We ran r²SCAN on PbCd2ZnSe4 [Pm] (+1.2% biaxial strain in the (001) plane) (remark: without LO-TO splitting) and found that its highest optical phonon frequency at Γ is 213 1/cm.
When Bi2O2S [No. 164] is calculated with MACE-MPA-0 (machine-learned potential) (remark: without LO-TO splitting), the highest optical phonon frequency at Γ is 383 1/cm.
We ran HSE on Ca2Pb3Bi2O2 [No. 115] (remark: doubtful) and found that its calculated direct gap Eg,dir is 0.837 eV.
We ran GGA-PBEsol on RuIrGe2 [No. 123] and found that its ρλ product along [001] is 10.28 10⁻¹⁶ Ω m².
We ran HISS on HfPd [P4/nmm] (remark: without LO-TO splitting) and found that its highest optical phonon frequency at Γ is 162 1/cm.
When Ni2In [No. 227] is calculated with HSE (remark: without LO-TO splitting), the highest optical phonon frequency at Γ is 328 1/cm.
When Zr3TaC2N2 [No. 166] is calculated with HSE, the near-Fermi-level density of states (DOS, window half-width ≈ 0.2 eV) is 0.258 states/eV per atom, the G_VRH is 191.1 GPa, the Young's modulus E in the Hill approximation is 467.5 GPa, the elastic stiffness constant C11 is 525.2 GPa, the elastic stiffness constant C12 is 139.6 GPa and the elastic stiffness constant C13 is 175.3 GPa.
When Ti3IrRhIn3 [No. 174] is calculated with r²SCAN (remark: doubtful), the phonon-limited basal-plane resistivity at room temperature is 95.22 micro-ohm cm, the phonon-induced electrical resistivity in the c direction at room temperature is 34.78 micro-ohm cm, the λe-ph is 0.232 and the electron MFP at room temperature is 7.423 nm.
When Pb4SnS4Se [No. 166] is calculated with HISS, the calculated Eg is 0.7 eV.
We ran GFN1-xTB (tight binding) on InAl2P2As [No. 119] (under uniaxial strain of -3.6% in the [110] direction) and found that its mean atomic volume is 23 Å3/atom.
We ran PET-MAD-S 1.6+D3(BJ) (machine-learned potential) on AsTeCl [No. 186] (remark: without LO-TO splitting) and found that its highest optical phonon frequency at Γ is 271 1/cm.
When In2GaAlAs4 [Cm] is calculated with evGW0@r2SCAN, the calculated Eg is 1.0 eV.
When HfSnS3Se [Pm] is calculated with HISS, the calculated direct gap Eg,dir is 1.962 eV.
When ZnScIrPt [No. 216] is calculated with PET-MAD-S 1.6 (machine-learned potential) (remark: without LO-TO splitting), the highest optical phonon frequency at Γ is 269 1/cm.
We ran DFT-LDA on Ga4NSb3 [No. 25] and found that its near-Fermi-level density of states (DOS, window half-width ≈ 0.2 eV) is 0.112 states/eV per atom.
We ran r²SCAN on WMoRh2 [No. 65] and found that its calculated density is 13.85 g/cm³, its mean NN distance is 2.731 Å, its unit-cell parameter a is 5.468 Å, its lattice parameter b is 7.800 Å, its c is 2.731 Å and its avg. NN distance at the Rh site (12 neighbors) is 2.741 Å.